Computed values

PF3 in P63mc, (11-22) surface
functional: r²SCAN+rVV10
E$_{surf}$: 0.12 J/m2